Simulation summary

| Compound | Symmetry | Case | Functional | Surface energy [J/m²] |
|---|---|---|---|---|
| ScRu2Bi(110) surface | #225 | 6.8 Å thick film | DFT-PBEsol | 1.7 |